Calculated properties

crystal	symmetry	functional	result
O8PSr3V	R3m	PBE0	computed electronic band gap 6.4 eV
Rh5Ta3	Cmmm	DFT (PBEsol)	Debye temperature (elastic) 357.0 K